Relaxed structures from a DFT study of the reaction O-Y(MeCp)2* + H2O → O-Y(MeCp)(OH)* + MeCpH (co-reactant's ligand exchange; following O-H* + Y(MeCp)3 → O-Y(MeCp)2* + MeCpH; the grafted Y is bonded to one O and one OH of the surface) on hydroxylated bixbyite Y2O3(111), with 3.1 bridging OH per nm²

They can include metastable forms and reference structures, such as a clean host or a free molecule. Learned potentials proposed many of the starting structures, and made any amorphous part.

A slab (C6H19O79Y49), relaxed in r2SCAN+rVV10 with the first 49 atoms held:
153
Lattice="14.9658 0 0 -7.4829 12.9608 0 0 0 30" pbc="T T F"
H -1.825 3.313 6.002
H 5.525 9.718 6.001
H -3.696 12.884 6
H 0.259 6.599 6.153
H -1.896 9.438 6.152
H 1.63 9.884 6.155
O -1.912 3.443 6.949
O 5.454 9.578 6.948
O -3.539 12.895 6.947
O 0.044 6.606 7.089
O -1.782 9.615 7.089
O 1.737 9.692 7.09
O 3.625 6.319 7.573
O -3.821 6.657 7.573
O 0.195 12.936 7.573
O 10.947 0.073 7.771
O 9.253 3.142 7.771
O 2.075 3.438 7.77
O 5.58 3.372 7.772
O 7.615 6.438 7.772
O 9.425 9.44 7.77
Y -1.958 5.546 8.085
Y 3.656 8.487 8.086
Y -1.699 11.879 8.085
Y 3.739 2.058 8.239
Y 7.326 2.067 8.162
Y 11.31 2.204 8.24
Y 9.509 5.306 8.162
Y 5.612 5.577 8.163
Y 7.398 8.689 8.24
Y 1.765 5.472 8.427
Y -0.001 8.637 8.362
Y -3.624 8.691 8.426
Y 1.857 11.748 8.427
Y 0.221 2.395 8.503
Y -5.519 11.567 8.505
Y 5.295 11.95 8.504
O 1.839 0.818 8.775
O 13.335 1.179 8.775
O 7.274 10.954 8.776
O 5.481 0.798 9.087
O 11.531 4.343 9.086
O -0.263 4.528 9.118
O 5.435 7.81 9.087
O 3.69 10.464 9.118
O -3.429 10.92 9.118
O -1.657 7.545 9.301
O 1.773 7.75 9.302
O -0.12 10.617 9.302
O 7.562 2.31 10.313
O 5.695 5.237 10.316
O 9.172 5.397 10.313
O 11.017 1.917 10.476
O 3.636 2.447 10.494
O 7.798 8.589 10.493
O 2.067 5.164 10.646
O -4.044 8.585 10.641
O 1.983 12.135 10.648
O 0.241 2.163 10.737
O -5.732 11.675 10.728
O 5.503 12.077 10.725
Y 2.093 0.93 11.111
Y 13.101 1.334 11.081
Y 7.257 10.685 11.139
Y 5.605 1.337 11.193
Y 10.976 4.174 11.176
Y 5.878 7.437 11.176
Y 0.027 4.359 11.333
Y -3.738 10.781 11.317
Y 3.733 10.795 11.325
Y 7.472 4.314 11.362
Y 9.114 1.197 11.488
Y 3.969 4.438 11.526
Y 1.888 7.296 11.529
Y 9.355 7.284 11.517
Y -2.123 7.67 11.525
Y 0.215 10.911 11.547
O -0.208 6.558 11.846
O -2.011 3.487 11.926
O 1.979 9.509 11.932
O -1.762 9.881 11.918
O 4.022 0.002 11.991
O 5.502 9.466 12.014
O 7.165 0.037 12.185
O 11.317 6.14 12.24
O 3.995 6.721 12.163
O 5.766 3.236 12.409
O 9.257 3.379 12.389
O 7.407 6.331 12.403
O 13.135 0.846 13.315
O 1.628 1.047 13.338
O 7.6 11.042 13.389
O -4.067 10.633 13.514
O 3.758 11.141 13.522
O 9.484 0.807 13.589
O 0.318 4.265 13.558
O 9.514 7.815 13.632
O 3.406 4.364 13.676
O -1.918 7.762 13.839
O 1.726 7.403 13.881
O 0.177 10.603 13.862
Y 13.159 3.072 14.091
Y -0.23 6.366 14.152
Y 2.186 9.663 14.173
Y 5.652 9.919 14.218
Y -2.009 9.986 14.169
Y -3.888 12.869 14.197
Y 3.814 6.518 14.327
Y -0.052 0.121 14.416
Y 0.049 12.876 14.427
Y 1.904 2.976 14.543
Y 9.307 3.032 14.534
Y -3.745 6.547 14.478
Y 11.278 0.138 14.571
Y 5.429 3.326 14.562
Y 7.679 6.579 14.557
Y 9.163 9.753 14.578
O 7.308 2.162 14.93
O 9.412 5.242 14.949
O 5.761 5.508 14.919
O 4.047 8.621 14.88
O -1.974 12.102 14.872
O 3.826 1.923 15.017
O 11.304 2.32 15.027
O -1.94 5.053 15.131
O 7.283 8.678 15.07
O -0.213 2.241 15.422
O 5.689 11.928 15.588
O -5.708 11.995 15.583
O -3.885 8.743 15.698
O 2.006 11.936 15.687
O 0.191 6.32 16.384
H 5.761 11.767 16.533
H -5.546 12.168 16.515
O 1.794 4.007 16.593
H -3.721 8.756 16.645
H 1.943 11.797 16.636
Y -0.469 4.198 16.76
H 1.049 6.518 16.765
H 2.368 3.618 17.257
H 10.883 5.297 17.316
H 11.738 2.791 17.683
H -2.959 6.611 17.732
C 11.534 5.693 18.101
C 12.512 3.292 18.249
C -2.401 4.684 18.502
H 13.932 1.646 18.74
C -1.289 2.695 18.787
H 10.896 5.974 18.944
C -1.193 4.941 19.194
C -0.506 3.715 19.371
H -0.854 5.914 19.523
H 0.439 3.584 19.879

A slab (C6H19O79Y49), relaxed in r2SCAN+rVV10 with the first 49 atoms held:
153
Lattice="14.9658 0 0 -7.4829 12.9608 0 0 0 30" pbc="T T F"
H -1.825 3.313 6.002
H 5.525 9.718 6.001
H -3.696 12.884 6
H 0.259 6.599 6.153
H -1.896 9.438 6.152
H 1.63 9.884 6.155
O -1.912 3.443 6.949
O 5.454 9.578 6.948
O -3.539 12.895 6.947
O 0.044 6.606 7.089
O -1.782 9.615 7.089
O 1.737 9.692 7.09
O 3.625 6.319 7.573
O -3.821 6.657 7.573
O 0.195 12.936 7.573
O 10.947 0.073 7.771
O 9.253 3.142 7.771
O 2.075 3.438 7.77
O 5.58 3.372 7.772
O 7.615 6.438 7.772
O 9.425 9.44 7.77
Y -1.958 5.546 8.085
Y 3.656 8.487 8.086
Y -1.699 11.879 8.085
Y 3.739 2.058 8.239
Y 7.326 2.067 8.162
Y 11.31 2.204 8.24
Y 9.509 5.306 8.162
Y 5.612 5.577 8.163
Y 7.398 8.689 8.24
Y 1.765 5.472 8.427
Y -0.001 8.637 8.362
Y -3.624 8.691 8.426
Y 1.857 11.748 8.427
Y 0.221 2.395 8.503
Y -5.519 11.567 8.505
Y 5.295 11.95 8.504
O 1.839 0.818 8.775
O 13.335 1.179 8.775
O 7.274 10.954 8.776
O 5.481 0.798 9.087
O 11.531 4.343 9.086
O -0.263 4.528 9.118
O 5.435 7.81 9.087
O 3.69 10.464 9.118
O -3.429 10.92 9.118
O -1.657 7.545 9.301
O 1.773 7.75 9.302
O -0.12 10.617 9.302
O 7.584 2.299 10.316
O 5.697 5.252 10.313
O 9.17 5.396 10.311
O 11.011 1.929 10.488
O 3.644 2.44 10.474
O 7.778 8.575 10.489
O 2.047 5.168 10.635
O -4.037 8.596 10.637
O 0.234 2.152 10.732
O -5.733 11.671 10.728
O 5.507 12.08 10.73
O 1.991 12.155 10.652
Y 2.106 0.935 11.108
Y 13.092 1.342 11.102
Y 7.252 10.669 11.13
Y 5.616 1.336 11.192
Y 10.987 4.177 11.203
Y 5.841 7.416 11.2
Y 0.009 4.338 11.307
Y -3.739 10.786 11.315
Y 3.739 10.805 11.327
Y 7.468 4.312 11.358
Y 9.126 1.211 11.511
Y 3.957 4.437 11.5
Y 1.886 7.301 11.538
Y 9.34 7.293 11.475
Y -2.076 7.683 11.508
Y 0.225 10.918 11.537
O -0.206 6.505 11.913
O 1.984 9.526 11.922
O -1.754 9.882 11.911
O 4.047 0.001 11.997
O 12.951 3.47 11.973
O 5.479 9.458 12.01
O 7.199 0.039 12.194
O 11.335 6.201 12.169
O 3.947 6.701 12.201
O 5.757 3.236 12.373
O 9.239 3.415 12.425
O 7.405 6.314 12.431
O 13.104 0.86 13.343
O 1.673 1.042 13.299
O 7.607 10.952 13.363
O 0.258 4.197 13.509
O -4.072 10.627 13.505
O 3.774 11.167 13.537
O 3.401 4.287 13.601
O 9.468 7.801 13.602
O 9.53 0.859 13.658
O 0.173 10.612 13.849
O 1.633 7.464 13.86
O -1.792 7.761 13.871
Y -1.626 3.068 14.175
Y -0.153 6.243 14.182
Y 2.183 9.677 14.169
Y 5.632 9.856 14.22
Y -2.004 9.994 14.158
Y -3.901 12.891 14.203
Y -3.702 6.682 14.347
Y -0.01 0.08 14.36
Y 3.648 6.423 14.428
Y 0.029 12.837 14.428
Y 5.344 3.318 14.52
Y 11.33 0.133 14.611
Y 9.17 2.899 14.584
Y 1.841 3.018 14.616
Y 7.688 6.548 14.584
Y 9.146 9.749 14.55
O 7.175 2.093 14.807
O 5.744 5.483 14.925
O 4.007 8.571 14.861
O -1.983 12.095 14.879
O 3.743 1.938 15.098
O -2.245 5.094 15.069
O 7.277 8.611 15.08
O 11.4 2.447 15.175
O 9.66 5.258 15.192
O -0.044 2.029 15.324
O -3.842 8.779 15.646
O 5.713 11.879 15.568
O -5.704 11.953 15.556
O 1.778 5.254 15.679
O 2.022 11.884 15.672
H 5.827 11.765 16.516
H -5.583 12.182 16.482
Y 11.226 4.153 16.592
H 1.691 5.347 16.633
H -3.691 8.764 16.595
H 1.956 11.792 16.626
O 9.38 2.913 16.879
H 13.636 1.361 17.528
H 8.627 3.034 17.459
H -0.594 3.912 17.471
C -1.502 4.04 18.046
H 12.017 0.961 18.147
H -1.731 6.255 18.19
C 12.937 1.518 18.355
C -2.111 5.265 18.408
C 12.658 2.98 18.524
C 11.666 4.966 19.114
C 11.547 3.558 19.183
H 13.376 1.087 19.26
H 10.984 5.683 19.55
H 10.738 3.01 19.644

A slab (C6H19O79Y49), relaxed in r2SCAN+rVV10 with the first 49 atoms held:
153
Lattice="14.9658 0 0 -7.4829 12.9608 0 0 0 30" pbc="T T F"
H -1.825 3.313 6.002
H 5.525 9.718 6.001
H -3.696 12.884 6
H 0.259 6.599 6.153
H -1.896 9.438 6.152
H 1.63 9.884 6.155
O -1.912 3.443 6.949
O 5.454 9.578 6.948
O -3.539 12.895 6.947
O 0.044 6.606 7.089
O -1.782 9.615 7.089
O 1.737 9.692 7.09
O 3.625 6.319 7.573
O -3.821 6.657 7.573
O 0.195 12.936 7.573
O 10.947 0.073 7.771
O 9.253 3.142 7.771
O 2.075 3.438 7.77
O 5.58 3.372 7.772
O 7.615 6.438 7.772
O 9.425 9.44 7.77
Y -1.958 5.546 8.085
Y 3.656 8.487 8.086
Y -1.699 11.879 8.085
Y 3.739 2.058 8.239
Y 7.326 2.067 8.162
Y 11.31 2.204 8.24
Y 9.509 5.306 8.162
Y 5.612 5.577 8.163
Y 7.398 8.689 8.24
Y 1.765 5.472 8.427
Y -0.001 8.637 8.362
Y -3.624 8.691 8.426
Y 1.857 11.748 8.427
Y 0.221 2.395 8.503
Y -5.519 11.567 8.505
Y 5.295 11.95 8.504
O 1.839 0.818 8.775
O 13.335 1.179 8.775
O 7.274 10.954 8.776
O 5.481 0.798 9.087
O 11.531 4.343 9.086
O -0.263 4.528 9.118
O 5.435 7.81 9.087
O 3.69 10.464 9.118
O -3.429 10.92 9.118
O -1.657 7.545 9.301
O 1.773 7.75 9.302
O -0.12 10.617 9.302
O 7.589 2.3 10.325
O 5.698 5.231 10.316
O 9.164 5.388 10.311
O 11.009 1.927 10.476
O 3.643 2.44 10.484
O 7.779 8.577 10.485
O 2.063 5.164 10.633
O -4.039 8.6 10.644
O 0.235 2.144 10.728
O -5.735 11.687 10.732
O 5.502 12.074 10.724
O 1.989 12.156 10.658
Y 2.096 0.945 11.126
Y 13.083 1.329 11.081
Y 7.249 10.665 11.125
Y 5.618 1.335 11.194
Y 10.976 4.197 11.169
Y 5.836 7.418 11.192
Y 0.041 4.335 11.285
Y -3.749 10.789 11.326
Y 3.734 10.805 11.334
Y 7.474 4.308 11.371
Y 9.147 1.212 11.539
Y 3.966 4.43 11.514
Y 1.883 7.303 11.54
Y 9.342 7.294 11.495
Y -2.104 7.679 11.538
Y 0.222 10.932 11.542
O -2.012 3.496 11.877
O -0.216 6.488 11.907
O 1.97 9.523 11.914
O -1.761 9.9 11.911
O 4.024 0.024 12.02
O 5.477 9.456 12.001
O 7.211 0.072 12.22
O 11.316 6.18 12.193
O 3.943 6.687 12.206
O 5.774 3.219 12.41
O 9.282 3.394 12.431
O 7.388 6.321 12.397
O 13.094 0.88 13.314
O 7.618 10.992 13.341
O 1.623 1.127 13.373
O 0.279 4.113 13.496
O -4.058 10.658 13.531
O 3.385 4.258 13.617
O 9.485 7.826 13.594
O 3.75 11.135 13.551
O 9.589 0.88 13.687
O 0.171 10.641 13.839
O 1.632 7.462 13.851
O -1.835 7.791 13.868
Y -1.696 3.165 14.012
Y -0.2 6.233 14.152
Y 2.165 9.66 14.166
Y 5.634 9.83 14.226
Y -1.992 10.012 14.153
Y -3.895 12.905 14.231
Y 14.905 0.049 14.331
Y 3.632 6.425 14.433
Y -3.737 6.575 14.432
Y 0.073 12.89 14.441
Y 7.638 6.551 14.548
Y 9.353 3.047 14.576
Y 1.889 3.06 14.632
Y 5.418 3.317 14.562
Y 9.156 9.737 14.565
Y 11.322 0.054 14.699
O -2.065 5.143 14.843
O 7.354 2.209 14.941
O 5.69 5.481 14.924
O 3.995 8.558 14.878
O -1.958 12.156 14.875
O 9.397 5.246 14.96
O 3.771 1.966 15.134
O 7.283 8.637 15.073
O 11.475 2.407 15.304
O 5.838 11.772 15.471
O -5.706 11.996 15.549
O -0.424 2.016 15.603
O 1.781 5.233 15.694
O -3.9 8.728 15.69
O 1.956 11.842 15.67
H 5.583 11.951 16.389
H -5.633 12.175 16.49
H 1.696 5.35 16.645
H -3.761 8.729 16.641
H 1.941 11.75 16.626
Y 12.85 2.253 16.998
O 11.923 0.269 17.134
H 10.707 5.304 17.198
H -2.735 6.203 17.258
C 11.532 5.607 17.851
H 3.938 12.894 17.877
H -0.582 4.947 18.113
C -1.313 4.272 18.54
C 12.248 4.438 18.455
H 11.114 6.251 18.631
C 11.659 3.348 19.141
C -1.038 3.1 19.285
H 10.596 3.192 19.275
H -0.057 2.717 19.529
C 12.692 2.526 19.654
H 12.558 1.627 20.239

A slab (C6H19O79Y49), relaxed in r2SCAN+rVV10 with the first 49 atoms held:
153
Lattice="14.9658 0 0 -7.4829 12.9608 0 0 0 30" pbc="T T F"
H -1.825 3.313 6.002
H 5.525 9.718 6.001
H -3.696 12.884 6
H 0.259 6.599 6.153
H -1.896 9.438 6.152
H 1.63 9.884 6.155
O -1.912 3.443 6.949
O 5.454 9.578 6.948
O -3.539 12.895 6.947
O 0.044 6.606 7.089
O -1.782 9.615 7.089
O 1.737 9.692 7.09
O 3.625 6.319 7.573
O -3.821 6.657 7.573
O 0.195 12.936 7.573
O 10.947 0.073 7.771
O 9.253 3.142 7.771
O 2.075 3.438 7.77
O 5.58 3.372 7.772
O 7.615 6.438 7.772
O 9.425 9.44 7.77
Y -1.958 5.546 8.085
Y 3.656 8.487 8.086
Y -1.699 11.879 8.085
Y 3.739 2.058 8.239
Y 7.326 2.067 8.162
Y 11.31 2.204 8.24
Y 9.509 5.306 8.162
Y 5.612 5.577 8.163
Y 7.398 8.689 8.24
Y 1.765 5.472 8.427
Y -0.001 8.637 8.362
Y -3.624 8.691 8.426
Y 1.857 11.748 8.427
Y 0.221 2.395 8.503
Y -5.519 11.567 8.505
Y 5.295 11.95 8.504
O 1.839 0.818 8.775
O 13.335 1.179 8.775
O 7.274 10.954 8.776
O 5.481 0.798 9.087
O 11.531 4.343 9.086
O -0.263 4.528 9.118
O 5.435 7.81 9.087
O 3.69 10.464 9.118
O -3.429 10.92 9.118
O -1.657 7.545 9.301
O 1.773 7.75 9.302
O -0.12 10.617 9.302
O 7.57 2.31 10.311
O 5.681 5.236 10.314
O 9.166 5.385 10.304
O 11.033 1.93 10.486
O 3.643 2.454 10.488
O 7.776 8.583 10.466
O -4.052 8.61 10.624
O 1.991 12.139 10.648
O 0.24 2.156 10.742
O 2.046 5.161 10.661
O -5.737 11.675 10.722
O 5.499 12.08 10.736
Y 2.11 0.926 11.089
Y 13.095 1.351 11.138
Y 7.25 10.669 11.113
Y 5.62 1.341 11.19
Y 11.015 4.185 11.207
Y 5.857 7.43 11.17
Y -3.745 10.789 11.312
Y 3.735 10.791 11.326
Y -0.005 4.31 11.352
Y 7.485 4.315 11.357
Y 9.135 1.214 11.491
Y 3.966 4.437 11.52
Y 1.867 7.284 11.532
Y 9.334 7.293 11.464
Y -2.136 7.708 11.503
Y 0.228 10.932 11.542
O -0.237 6.517 11.884
O 1.973 9.486 11.946
O -1.751 9.917 11.89
O 5.49 9.456 12.002
O -3.439 12.959 11.972
O 12.957 3.475 12.051
O 7.188 0.058 12.192
O 11.294 6.211 12.155
O 3.958 6.729 12.168
O 5.77 3.241 12.401
O 9.275 3.392 12.39
O 7.381 6.329 12.384
O 1.681 1.031 13.29
O 7.62 10.963 13.339
O 13.162 0.855 13.351
O -4.044 10.641 13.514
O 3.761 11.133 13.521
O 9.527 0.827 13.589
O 0.31 4.209 13.608
O 9.442 7.862 13.553
O 3.409 4.363 13.677
O -1.892 7.839 13.807
O 0.197 10.632 13.848
O 1.654 7.362 13.988
Y -0.318 6.309 14.074
Y -1.977 10.026 14.137
Y 2.187 9.677 14.183
Y 5.651 9.892 14.208
Y -3.854 12.864 14.184
Y -0.006 0.015 14.307
Y 3.795 6.512 14.333
Y -1.707 3.13 14.368
Y -3.804 6.618 14.392
Y 0.088 12.904 14.425
Y 1.95 2.931 14.505
Y 9.367 3.057 14.544
Y 5.472 3.33 14.549
Y 7.654 6.594 14.536
Y 11.322 0.147 14.568
Y 9.164 9.746 14.568
O -2.162 5.25 14.776
O 7.359 2.193 14.928
O 9.378 5.277 14.911
O 5.739 5.517 14.925
O 4.037 8.61 14.864
O -1.936 12.133 14.871
O 3.879 1.922 14.998
O 11.343 2.3 15.102
O 7.277 8.684 15.099
O 0.01 1.92 15.452
O 5.726 11.886 15.55
O -5.669 11.973 15.538
O -3.933 8.713 15.688
O 2.029 11.913 15.679
H -1.882 4.675 16.441
H 5.82 11.729 16.493
H -5.594 12.218 16.465
H -3.801 8.717 16.64
H 1.971 11.801 16.632
O 1.93 3.703 16.703
O -1.364 4.004 16.92
H 2.791 3.584 17.111
Y 0.104 2.682 17.436
H 7.567 12.29 17.759
H 12.302 0.441 17.874
C 0.175 0.167 18.439
H 2.387 0.462 18.586
C 12.603 0.507 18.925
C 1.386 0.75 18.882
C 14.06 0.825 19.079
H 11.985 1.279 19.384
H 4.868 12.514 19.399
C 1.062 1.776 19.794
C -0.349 1.817 19.919
H 1.767 2.4 20.325
H -0.915 2.485 20.554
